Calculated properties

| Formula | Symmetry | System | Method | Remark | Highest optical phonon frequency at Γ [cm-1] |
|---|---|---|---|---|---|
| Ni2GeSi2 | No. 139 | - | MACE-MPA-0 (machine-learned potential) | doubtful: it relaxed to a cell whose proportions differ from the given one's by over 8%; without LO-TO splitting | 413 |
| Al2AsP | No. 115 | -3% uniaxial strain parallel to [001] | DFT-LDA | without LO-TO splitting | 427 |
| NaAg4I5 | No. 12 | - | PET-MAD-S 1.6 (machine-learned potential) | without LO-TO splitting | 145 |
| InGaTe2 | No. 186 | - | PBE+D3(BJ) | without LO-TO splitting | 247 |